Relaxed structures from a DFT study of La at the coincidence interface of Mo(001) with TiN(001)

They can include metastable forms and reference structures, such as a clean host or a free molecule. Learned potentials proposed many of the starting structures, and made any amorphous part.

A slab (LaMo74N36Ti36), relaxed in r2SCAN with the first 26 atoms held:
147
Lattice="6.3013 6.3013 0 -6.3013 6.3013 0 0 0 35.49" pbc="T T F"
Ti 0.128 2.231 12.841
N -2.032 6.373 12.768
Ti 2.118 4.221 12.874
Ti 0.077 6.375 12.884
Ti -2.03 8.482 12.884
Ti 2.101 8.51 12.869
Ti 0.106 10.506 12.869
Ti -2.035 4.213 12.968
N -4.114 4.291 12.956
N 0.045 4.298 12.969
N 4.235 4.281 12.975
N 2.178 6.338 12.975
Ti -4.191 6.37 12.968
Ti 4.269 6.372 12.971
N 0.043 8.448 12.971
N -4.107 8.45 12.969
N 0.029 0.049 13.082
N -2.054 2.132 13.082
Mo -3.588 4.816 15.112
Mo -0.289 4.812 15.117
Mo 2.977 5.08 15.126
Mo -3.592 8.115 15.117
Mo -0.277 8.128 15.126
Mo -0.518 1.585 15.201
Mo 3.044 7.966 15.172
Mo -0.438 11.449 15.172
La -0.979 9.537 4.321
N -2.018 8.49 6.375
N 0.029 10.541 6.394
N 0.057 2.152 6.524
N -2.047 4.264 6.496
N 2.132 4.274 6.531
N 0.068 6.334 6.516
N -4.145 6.362 6.47
N 4.248 6.389 6.532
N 2.19 8.447 6.54
Ti -2.048 6.341 6.631
Ti 0.062 0.081 6.661
Ti -2.047 2.159 6.698
Ti 2.139 2.152 6.654
Ti -4.125 4.267 6.652
Ti 0.057 4.265 6.688
Ti 4.167 4.352 6.67
Ti 2.158 6.362 6.691
Ti 0.146 8.371 6.662
N -2.045 6.365 8.629
Ti -2.022 8.484 8.609
Ti 0.038 10.539 8.62
N 0.057 0.058 8.673
N -2.041 2.162 8.704
Ti 0.061 2.161 8.724
Ti 2.155 4.25 8.708
N -4.147 4.263 8.661
Ti -2.046 4.257 8.675
N 0.053 4.26 8.685
N 4.255 4.264 8.704
Ti -4.148 6.36 8.655
Ti 0.055 6.363 8.695
N 2.157 6.363 8.695
Ti 4.265 6.364 8.712
N -4.138 8.459 8.657
N 0.059 8.459 8.692
Ti 2.152 8.473 8.72
Ti 0.043 0.051 10.835
Ti -2.042 2.146 10.832
N 0.06 2.159 10.809
Ti -4.127 4.29 10.789
N -2.047 4.252 10.83
Ti 0.034 4.277 10.784
N 2.156 4.257 10.813
Ti 4.266 4.286 10.821
N -4.156 6.363 10.824
Ti -2.06 6.352 10.796
N 0.064 6.366 10.814
Ti 2.189 6.357 10.815
Ti -4.121 8.439 10.778
N -2.043 8.471 10.794
Ti 0.039 8.464 10.785
N 2.158 8.465 10.818
N 0.061 10.564 10.793
N 4.265 6.365 10.857
Mo 1.243 3.348 16.616
Mo -1.913 6.491 16.565
Mo 1.225 6.499 16.615
Mo -1.906 9.63 16.612
Mo 1.233 9.638 16.627
Mo -1.909 3.367 16.653
Mo -5.039 6.497 16.652
Mo 4.383 6.489 16.807
Mo -3.48 4.925 18.235
Mo -0.337 4.931 18.23
Mo 2.802 4.907 18.234
Mo -3.474 8.069 18.231
Mo -0.342 8.062 18.228
Mo 2.796 8.079 18.247
Mo -0.325 1.78 18.259
Mo -0.326 11.202 18.25
Mo 1.241 3.345 19.794
Mo -1.91 3.353 19.805
Mo -5.053 6.493 19.801
Mo -1.911 6.496 19.77
Mo 1.232 6.492 19.797
Mo -1.914 9.638 19.789
Mo 1.239 9.645 19.808
Mo 4.391 6.494 19.855
Mo -0.334 1.77 21.393
Mo -3.485 4.919 21.382
Mo -0.335 4.921 21.381
Mo 2.813 4.917 21.385
Mo -3.484 8.069 21.384
Mo -0.339 8.069 21.375
Mo 2.816 8.07 21.384
Mo -0.334 11.218 21.391
Mo 1.24 3.346 22.944
Mo -5.062 6.493 22.945
Mo -1.912 3.343 22.961
Mo -1.91 6.494 22.951
Mo 1.241 6.498 22.978
Mo 4.391 6.494 22.976
Mo -1.91 9.646 22.955
Mo 1.24 9.642 22.98
Mo -0.355 1.77 24.529
Mo -3.482 4.904 24.529
Mo -0.339 4.937 24.527
Mo 2.816 4.933 24.526
Mo -3.462 8.068 24.529
Mo -0.326 8.069 24.511
Mo 2.805 8.07 24.512
Mo -0.337 11.204 24.528
Mo -1.931 3.335 26.143
Mo 1.242 3.355 26.066
Mo -5.06 6.483 26.066
Mo -1.89 6.504 26.14
Mo 4.369 6.504 26.144
Mo -1.887 9.635 26.138
Mo 1.24 6.512 26.177
Mo 1.241 9.628 26.179
Mo -0.464 8.07 27.526
Mo 2.934 8.07 27.525
Mo -0.244 1.773 27.65
Mo -0.268 4.83 27.594
Mo 2.745 4.817 27.595
Mo -3.552 5.013 27.595
Mo -3.571 8.069 27.649
Mo -0.266 11.318 27.596
Mo 1.239 3.361 28.993
Mo -5.059 6.48 28.991

A slab (LaMo74N36Ti36, net moment 1.3 μB), relaxed in r2SCAN with the first 26 atoms held:
147
Lattice="6.3013 6.3013 0 -6.3013 6.3013 0 0 0 35.49" pbc="T T F"
Ti 0.128 2.231 12.841
N -2.032 6.373 12.768
Ti 2.118 4.221 12.874
Ti 0.077 6.375 12.884
Ti -2.03 8.482 12.884
Ti 2.101 8.51 12.869
Ti 0.106 10.506 12.869
Ti -2.035 4.213 12.968
N -4.114 4.291 12.956
N 0.045 4.298 12.969
N 4.235 4.281 12.975
N 2.178 6.338 12.975
Ti -4.191 6.37 12.968
Ti 4.269 6.372 12.971
N 0.043 8.448 12.971
N -4.107 8.45 12.969
N 0.029 0.049 13.082
N -2.054 2.132 13.082
Mo -3.588 4.816 15.112
Mo -0.289 4.812 15.117
Mo 2.977 5.08 15.126
Mo -3.592 8.115 15.117
Mo -0.277 8.128 15.126
Mo -0.518 1.585 15.201
Mo 3.044 7.966 15.172
Mo -0.438 11.449 15.172
La -3.083 3.22 4.321
N -2.071 4.231 6.383
N 2.189 8.488 6.398
N 0.076 2.147 6.54
N 2.156 4.267 6.501
N 4.266 6.338 6.531
N -4.157 6.386 6.51
N 0.056 6.362 6.476
N -2.041 8.459 6.493
N 0.027 10.578 6.535
Ti -2.038 6.387 6.63
Ti 0.038 8.455 6.648
Ti 0.056 0.06 6.705
Ti -1.969 2.08 6.687
Ti 2.156 2.159 6.686
Ti -4.225 4.338 6.68
Ti 0.078 4.269 6.651
Ti 4.256 4.261 6.69
Ti 2.15 6.34 6.655
Ti -2.062 4.243 8.602
N -2.045 6.357 8.629
Ti 2.172 8.482 8.631
N 0.055 0.061 8.709
N -2.041 2.159 8.726
Ti 0.054 2.17 8.73
N 2.158 2.16 8.683
N -4.144 4.266 8.713
N 0.048 4.263 8.656
Ti 2.147 4.26 8.696
N 4.257 4.26 8.688
Ti -4.143 6.359 8.685
Ti 0.059 6.363 8.664
N 2.156 6.366 8.661
Ti 4.254 6.364 8.709
Ti -2.04 8.464 8.683
N 0.059 8.461 8.651
Ti 0.063 10.552 8.717
Ti 0.04 0.06 10.835
Ti -2.051 2.15 10.849
N 0.057 2.164 10.814
N -2.043 4.25 10.815
Ti -4.115 4.276 10.807
Ti 0.033 4.282 10.779
N 2.153 4.262 10.807
Ti 4.249 4.291 10.809
Ti -2.054 6.345 10.798
N -4.155 6.361 10.835
N 0.065 6.363 10.803
Ti 2.186 6.364 10.81
Ti -4.122 8.447 10.784
Ti 0.053 8.448 10.768
N -2.039 8.468 10.81
N 2.156 8.463 10.794
N 0.057 10.563 10.817
N 4.261 6.369 10.857
Mo 1.242 3.347 16.616
Mo -1.913 6.491 16.565
Mo 1.224 6.498 16.614
Mo -1.906 9.628 16.61
Mo 1.231 9.636 16.626
Mo -1.909 3.365 16.653
Mo -5.04 6.496 16.652
Mo 4.385 6.486 16.806
Mo -3.481 4.924 18.234
Mo -0.338 4.93 18.23
Mo 2.801 4.906 18.233
Mo -3.475 8.068 18.232
Mo -0.343 8.061 18.228
Mo 2.795 8.078 18.247
Mo -0.325 1.778 18.259
Mo -0.328 11.201 18.25
Mo 1.24 3.343 19.794
Mo -1.911 3.352 19.804
Mo -5.054 6.492 19.801
Mo -1.912 6.494 19.77
Mo 1.231 6.491 19.797
Mo -1.915 9.636 19.788
Mo 1.238 9.643 19.807
Mo 4.39 6.492 19.854
Mo -0.336 1.769 21.393
Mo -3.486 4.918 21.382
Mo -0.337 4.92 21.38
Mo 2.812 4.916 21.385
Mo -3.486 8.068 21.384
Mo -0.341 8.067 21.376
Mo 2.814 8.069 21.384
Mo -0.336 11.217 21.39
Mo 1.238 3.345 22.944
Mo -5.064 6.491 22.945
Mo -1.914 3.341 22.96
Mo -1.912 6.492 22.951
Mo 1.239 6.496 22.977
Mo 4.388 6.492 22.976
Mo -1.912 9.644 22.955
Mo 1.238 9.641 22.98
Mo -0.358 1.768 24.529
Mo -3.484 4.903 24.529
Mo -0.341 4.935 24.527
Mo 2.814 4.931 24.526
Mo -3.464 8.067 24.528
Mo -0.328 8.067 24.511
Mo 2.802 8.069 24.512
Mo -0.34 11.203 24.528
Mo -1.934 3.333 26.143
Mo 1.239 3.353 26.066
Mo -5.063 6.481 26.066
Mo -1.893 6.502 26.14
Mo 4.366 6.502 26.144
Mo -1.89 9.633 26.138
Mo 1.237 6.511 26.177
Mo 1.238 9.626 26.179
Mo -0.466 8.067 27.526
Mo 2.93 8.068 27.524
Mo -0.247 1.771 27.65
Mo -0.27 4.828 27.593
Mo 2.742 4.816 27.595
Mo -3.555 5.012 27.595
Mo -3.573 8.067 27.648
Mo -0.269 11.316 27.596
Mo 1.236 3.359 28.992
Mo -5.062 6.48 28.99
